Simulation summary

- amorphous InGaZnO4 of low density (5.53 g/cm³), Ga atom (bonded to 4 O; 3.95 Å from the defect) at interstitial H (charge +1; as a hydroxyl; nearest metals In at 2.6 Å, In at 2.7 Å, Zn at 2.8 Å, Zn at 3.0 Å and In at 3.1 Å): r²SCAN (remark: not checked against measurements; a learned potential made the glass; without the cell's charged background, about 0.2 eV higher per unit of positive charge; with the core hole its sign may differ) initial-state Ga 1s core-level binding energy shift relative to the Ga average in the defect-free film -0.43 eV, initial-state gallium 1s core-electron binding energy minus that of the same atom without the defect -0.21 eV